Computed values

- GaHg2CuSe3S (space group P1): PET-OMAD-S (machine-learned potential) vt (polycrystal) 1.672 km s⁻¹, elastic Debye temperature θD 194.2 K
- HgCdC4N4Se2S2 (space group C2): GGA-PBEsol vt (polycrystal) 0.919 km s⁻¹, elastic Debye temperature θD 107.6 K